Calculated properties

Q: What does RPA@PBEsol give for Nb₂CrRu₃ [R3̄m] (remark: doubtful: it includes the strain energy of another functional's geometry)?
A: The E_form is -0.1 eV/atom.

Q: What does DFT-LDA give for an ultrathin sheet of MnCoTe₂ [P4̄m2] (3-layer stack) (remark: doubtful: the cells may be in different spin or electronic states, so their differences needn't come from the stated change)?
A: The highest spin moment of any atom is 2.623 μB.

Task: estimate the r2SCAN-L result for K₂TlCl₃ [Immm] (remark: doubtful).
Answer: electron band mass 0.65 m₀

Q: What does r2SCAN+rVV10 give for tin-site chromium in chalcopyrite-type zinc tin antimonide (sublattice concentration 1/8) (remark: doubtful: the moment doesn't fit the electron count, so bands are partly filled on this k-mesh)?
A: The net magnetic moment of the simulation cell (spin only) is 2.796 μB and the highest spin moment of any atom is 3.555 μB.

Q: What does DFT (PBEsol) give for the (100) face of Cd₂Zn₃S₄Se [Imm2] (thickness t = 7.9 Å)?
A: The CBM depth below vacuum is 4.0 eV.

Task: estimate the DFT (PBEsol) result for CaYRh4Sn2 [P-6m2].
Answer: electronic DOS in a window of about ±0.2 eV centered on the Fermi energy 0.661 states/eV per atom, Hill-averaged shear modulus GH 42.17 GPa, isotropic Young's modulus in the Voigt–Reuss–Hill (VRH) scheme 109.6 GPa, C11 192.4 GPa, C12 91.83 GPa and C13 53.26 GPa

Q: What does DFT (PBEsol) give for Nb₂Co₃Al [P6₃/mmc]?
A: The mean atomic volume is 13 Å^3/atom.

Task: estimate the r2SCAN meta-GGA result for Hf3TaS2Se6 [P2/m].
Answer: electronic DOS in a window of about ±0.4 eV centered on the Fermi energy 0.295 states/eV per atom

Task: estimate the PET-OMat-S (machine-learned potential) result for the (112̄0) face of TlNiGaF₆ [P312] (thickness t = 7.8 Å).
Answer: γ_surf 0.5 J m⁻²

Task: estimate the DFT (PBEsol) result for CsRbSr₂Sb₂ [P4mm].
Answer: B0 16 GPa

Task: estimate the HSE06 hybrid DFT result for the (100) face of Li₃NbO₄ (lithium orthoniobate) [I4/mmm] (thickness t = 8.2 Å).
Answer: ionization energy 7.2 eV

Q: What does DFT-LDA give for HgGeTe [P3m1]?
A: The electronic DOS in a window of about ±0.4 eV centered on the Fermi energy is 0.268 states/eV per atom.

Q: What does HSE06 hybrid DFT give for the (010) face of Mg₂Cd₃Se₂Te₃ [Cm] (thickness t = 4.5 Å)?
A: The theoretical VBM–CBM gap is 3.2 eV.

Q: What does DFT (PBEsol) give for barium-site calcium (next to 3 Ba, 12 Mg and 1 Sr) in Ba₃SrMg₈ [P3m1] (sublattice concentration 1/9)?
A: The ΔE_sub is 0.0 eV.

Q: What does DFT-LDA give for a neutral O vacancy in BaRhBiO6 [P312] (27-atom cell, from the pure elements) (remark: doubtful: it includes the strain energy of another functional's geometry)?
A: The formation energy E_f is 1.8 eV.

Task: estimate the HSE06 hybrid DFT result for the (001) face of CaPdAs₂ [Cmcm] (thickness t = 4.6 Å) (remark: doubtful: it includes the strain energy of another functional's geometry).
Answer: γ_surf 0.5 J m⁻²

Task: estimate the HSE06 hybrid DFT result for a neutral Au interstitial in K4AgAuP2 [C2/m] (32-atom cell).
Answer: theoretical widest gap in the density of states around EF 1.134 eV and theoretical energy gap between occupied and unoccupied states 0.000 eV

Task: estimate the HSE06 hybrid DFT result for the (100) face of PtZn₃ [Pmmn] (thickness t = 8.7 Å).
Answer: E_vac − EF 4.8 eV

Task: estimate the DFT (PBEsol) result for Lu₂Pt [Pnma].
Answer: electronic DOS in a window of about ±0.4 eV centered on the Fermi energy 0.837 states/eV per atom

Task: estimate the r2SCAN+D3(BJ)-ATM result for the (010) surface of Al2VO5 [Cmcm] (9.3 Å film).
Answer: E_vac − EF 5.1 eV

Task: estimate the r2SCAN meta-GGA result for Zr₃NiAuCuAl₃ [P3].
Answer: a-axis lattice constant 6.637 Å and lattice parameter c 4.001 Å

Task: estimate the HSE06 hybrid DFT result for the (010) face of Cd₂ZnWO₆ [P2₁/c] (thickness t = 8.2 Å).
Answer: ionization energy 7.0 eV

Task: estimate the r2SCAN meta-GGA result for a neutral strontium interstitial in SrRhCoO₆ [P312] (27 atoms per supercell).
Answer: net magnetic moment of the simulation cell (spin only) 3.976 μB and highest spin moment of any atom 0.756 μB

Task: estimate the r2SCAN meta-GGA result for Hg substituting for Cu in Cu2B2S3Se [C2] (1 in 8).
Answer: ΔE_sub 3.0 eV

Q: What does DFT-LDA give for CdI2-type calcium iodide [P3̄m1]?
A: The reciprocal of the direction-averaged inverse hole effective mass is 0.817 m₀.

Task: estimate the DFT (PBEsol) result for niobium-site iron in fergusonite lanthanum niobate [C2/c] (sublattice concentration 1/4).
Answer: mean dopant-site bond length (CN = 4) 1.731 Å

Q: What does PBEsol+DMFT give for NbCo₄Au [F4̄3m]?
A: The largest long-lived d-shell local moment in the paramagnetic state is 0.568 μB and the maximum instantaneous local moment of a d shell is 1.762 μB.

Q: What does HSE12s give for the (100) face of PtAl₃ [Pnma] (thickness t = 3.4 Å) (remark: doubtful: it includes the strain energy of another functional's geometry)?
A: The γ_surf is 1.2 J m⁻².

Task: estimate the SCAN+rVV10 result for the (100) face of AgCuZn₂ [I4̄m2] (thickness t = 9.3 Å) (remark: doubtful: it includes the strain energy of another functional's geometry).
Answer: γ_surf 1.5 J m⁻²

Task: estimate the rMS-RPBEl result for strontium-site lanthanum in Sr₂IrPt₃Ge₄ [C222] (sublattice concentration 1/6).
Answer: electronic DOS in a window of about ±0.4 eV centered on the Fermi energy 0.453 states/eV per atom

Task: estimate the MACE-MPA-0 (machine-learned potential) result for NiBiO₄ [I4₁md] (remark: without LO-TO splitting).
Answer: highest-frequency Γ mode without LO–TO splitting 639 cm⁻¹

Task: estimate the TM result for neutral silver on the indium site (site 2 of 2) in NaAgIn₂Te₄ [I4̄] (32 atoms per supercell) (remark: doubtful: the moment doesn't fit the electron count, so bands are partly filled on this k-mesh).
Answer: net magnetic moment of the simulation cell (spin only) 0.887 μB and highest spin moment of any atom 0.071 μB